First-principles data

Task: estimate the r²SCAN result for potassium iodate [Pna2_1, no. 33].
Answer: density 4.00 g/cm³, energy above competing phases -92 meV/atom and cohesive energy 3.12 eV/atom
In the lab, KIO3 (triclinic, P1) shows a density of 3.89 g/cm³.

Q: What does r2SCAN+rVV10 give for lead selenide [Cmcm, no. 63]?
A: The density is 8.36 g/cm³, the energy above competing phases is 35 meV/atom and the cohesive energy is 3.54 eV/atom.
In the lab, PbSe (Fm-3m) shows a cohesive energy of 2.71 eV per atom (heats of formation). In the lab, PbSe (clausthalite, cubic, Fm-3m) shows a density of 8.1 g/cm³ (single crystal).

Q: What does r²SCAN give for ZrVP [I4/mmm, no. 139]?
A: The density is 6.18 g/cm³, the energy above competing phases is 9 meV/atom, the cohesive energy is 5.79 eV/atom and the states at Fermi level is 0.47 per eV per atom.

Task: estimate the r²SCAN result for TiMo3 [Fm-3m].
Answer: density 8.96 g/cm³, energy above competing phases 36 meV/atom, cohesive energy 5.50 eV/atom and states at Fermi level 0.79 per eV per atom